SrFeIrO6 [P312] by Boltzmann equation in r2SCAN => Wigner coherence term as a fraction of the total lattice thermal conductivity at 300 K (r2SCAN, Boltzmann transport) 3.13 %, average relative linewidth ⟨Γ/ω⟩ at 300 K from the r2SCAN phonon Boltzmann equation 1.66 %
SrCu2O2 [I41/amd, no. 141] by Boltzmann equation in r2SCAN => Wigner coherence term as a fraction of the total lattice thermal conductivity at 300 K (r2SCAN, Boltzmann transport) 13.31 %, ratio of largest to smallest principal lattice thermal conductivity at 300 K from the phonon Boltzmann equation at the r²SCAN level 1.09, minimum over directions of the lattice thermal conductivity κl at 300 K from r2SCAN Boltzmann transport 2.45 W m⁻¹ K⁻¹, average relative linewidth ⟨Γ/ω⟩ at 300 K from the r2SCAN phonon Boltzmann equation 5.58 %, average κL (r2SCAN, 300 K) 2.52 W m⁻¹ K⁻¹
RbK2Ag3P2 [R-3m, no. 166] by Boltzmann equation in r2SCAN+rVV10 => Wigner coherence term as a fraction of the total lattice thermal conductivity at 300 K (r2SCAN, Boltzmann transport) 7.50 %, ratio of largest to smallest principal lattice thermal conductivity at 300 K from the phonon Boltzmann equation at the r²SCAN level 1.01, minimum over directions of the lattice thermal conductivity κl at 300 K from r2SCAN Boltzmann transport 1.31 W m⁻¹ K⁻¹, average relative linewidth ⟨Γ/ω⟩ at 300 K from the r2SCAN phonon Boltzmann equation 2.73 %, Tr(κL)/3 at 300 K from DFT (r2SCAN) and the Boltzmann transport equation 1.31 W m⁻¹ K⁻¹
Cd3BeO4 [I-42m] by Boltzmann equation in r2SCAN => Wigner coherence term as a fraction of the total lattice thermal conductivity at 300 K (r2SCAN, Boltzmann transport) 2.88 %, ratio of largest to smallest principal lattice thermal conductivity at 300 K from the phonon Boltzmann equation at the r²SCAN level 1.35, minimum over directions of the lattice thermal conductivity κl at 300 K from r2SCAN Boltzmann transport 5.23 W m⁻¹ K⁻¹, average relative linewidth ⟨Γ/ω⟩ at 300 K from the r2SCAN phonon Boltzmann equation 1.76 %, average κL (r2SCAN, 300 K) 6.5 W m⁻¹ K⁻¹